Simulation summary

compound; symmetry; system; method; distance H···N (to the nearest acceptor that the N-H faces) [Å]; distance N···N (to the nearest acceptor that the N-H faces) [Å]; angle N-H···N (to the nearest acceptor that the N-H faces) [degrees]
BN; F-43m; vacancy of B next to interstitial H, charge -2, C3v symmetry, atom: the defect's H, with 1 N as neighbours; DFT-r2SCAN; 1.95; 2.71; 127